DFT results

Compound, Symmetry, System, Functional, Remark, Result
"Pt(111) surface carrying 1.2 adsorbed chlorine atoms per nm², with no termination before adsorption", -, "reaction HCl(g) → Cl(surface) + 1/2 H2(g), 0.80 nm^2 surface supercell", RPBE//r²SCAN+rVV10, r2SCAN+rVV10 missed its lab check; r2SCAN+rVV10's magnetism here may be an artefact, "integral reaction energy at this coverage, averaged from zero coverage 0.02 eV"
gas-phase dissociative ionization e⁻ + TaCl4(dmae) → TaCl4 + dmae⁺ (rearranged) + 2 e⁻, -, dmae: 2-dimethylaminoethoxo, B2GP-PLYP-D3(BJ)//ωB97X-D3(BJ), not checked against measurements, thermodynamic threshold (T = 0 K) 10.04 eV
amorphous oxide with a metal composition of In:Ga:Zn = 1:1:4, -, "O atom (bonded to 1 In, 1 Ga and 2 Zn; 3.38 Å from the defect) at an O vacancy (charge 0; the missing O was bonded to 4 Zn; nearest metals Zn at 1.5 Å, Zn at 1.8 Å, Zn at 1.9 Å, Zn at 2.8 Å and Zn at 3.3 Å)", HSE06 on r²SCAN geometries, such values missed their lab check; a learned potential made the glass, ¹⁷O QCC (C_Q) 1.60 MHz
amorphous In-Ga-Zn oxide (In:Ga:Zn = 5:1:3), -, "In atom (bonded to 5 O; 2.83 Å from the defect) at interstitial H (charge +1; as a hydroxyl; nearest metals Zn at 2.3 Å, In at 2.6 Å, In at 2.7 Å, In at 2.8 Å and In at 2.9 Å)", r2SCAN, "such values missed their lab check, which had only other elements; a learned potential made the glass", nuclear quadrupole interaction constant C_Q(¹¹⁵In) -198 MHz; ηQ 0.77
"AlN with 4.17% cation-site B doping in the layered-hexagonal (h-BN-type) phase, layers held planar", -, "Al46B2N48 SQS supercell, one configuration, coherent with wurtzite (0001) at +2% biaxial strain", r2SCAN, not checked against measurements, energy relative to the wz film 299.5 meV per formula unit
wurtzite GaN, P63mc, "interstitial F next to interstitial F, charge -2, atom: N with 4 Ga at 1.87 to 2.05 Å, 2.5 Å from the defect", r2SCAN, -, ground-state Bader charge of N -1.58 e; change in N Bader charge relative to the perfect crystal 0.03 e
free pair of neutral fluorine and nickel atoms, -, "state: lowest found, ratio: interaction energy / unscreened nuclear repulsion energy", scalar-relativistic r²SCAN, not checked against measurements, φ(r = 1.5 Å) -0.00149
organosilicate glass (SiCOH) with CH3/Si = 1/3 (Si30C10O55H30 model), -, "reaction Si-CH3 + HF → Si-F + CH4 of one molecule with one Si-CH3 bond, one representative site, d(Si–C) = 1.84 Å, attacked Si bound to 3 O + 1 C, leaving C to 3 H + 1 Si, ∠Si–C–X = 111°, 111°, 111°", PBE0-D3(BJ) on r²SCAN+rVV10 geometries, the glass is a bond-switching model, calculated electronic gap of the cell at k = 0 before the gas molecule enters 7.95 eV; calculated Γ-point band gap of the supercell in the pre-reaction complex 8.01 eV; calculated gamma-point energy gap of the simulation cell at the TS geometry 7.93 eV; calculated supercell band gap at Γ in the product state 8.08 eV
CH2NC(CH3)NC* + O* -> CHNC(CH3)NC* + OH* on Ni (111), -, -, r²SCAN+rVV10//rev-vdW-DF2, not checked against measurements, reaction energy at infinite separation of the adsorbed species -0.20 eV
reaction of Si(OH)3(OSiF(OH)2) with NH3 in water to yield SiF(OH)2(NH2) and Si(OH)4, -, "undissociated solutes at 1 mol L⁻¹ in pure water, no explicit solvent molecules", LC-ωPBE-D3(BJ)/SMD//B3LYP-D4, checked against only a few measurements, G(products) − G(reactants) at 25 °C 40.3 kJ mol⁻¹
gas-phase ion-pair formation e⁻ + Ni(acac)2 → Ni(acac)⁺ + acac⁻ + e⁻, -, acac: acetylacetonato, PBE0-D3(BJ)//ωB97X-D3(BJ), not checked against measurements; a ground state's spin is unsure, thermodynamic threshold (T = 0 K) 8.19 eV
reaction Co(tmeda)Cl2* → Co(tmeda)Cl* + Cl* on Co/Si-terminated CoSi(100), -, tmeda: tetramethylethylenediamine, harmonic transition-state theory on r²SCAN+rVV10//rev-vdW-DF2, the same calculation in rev-vdW-DF2 missed its lab check on barriers; the slab's lower magnetic state isn't used, base-10 logarithm of the per-site reverse rate constant in s⁻¹ at 300 °C and unit coverages 13.0; reactive sticking coefficient at 300 °C (log10) 0.0